First-principles data

Q: What does DFT (r2SCAN) give for the neutral O vacancy (VO) in CuZnTi(PO4)3 (space group No. 161) (18b position, fractional coordinates (0.13, 0.47, 0.12), oxygen-rich conditions)?
A: The change of net moment is 0.0 μB.

Task: estimate the hybrid DFT (HSE06) result for interstitial H (H_{i}) in Cu2Al2TeSe3 (space group No. 5).
Answer: transition level above valence band (+1/-1) 0.74 eV and transition level below conduction band (+1/-1) 1.35 eV

Task: estimate the r2SCAN+rVV10 result for the (100) surface of Ag2HgSnSe2S2 (space group C2) (ending in Ag over Se).
Answer: outer atoms move out from slab middle (Ag) -1.22 Å

Task: estimate the r2SCAN+U result for lithium chromium pyrophosphate(001) surface (space group No. 4) (terminated by O over PO and O).
Answer: surface energy 1.08 J/m2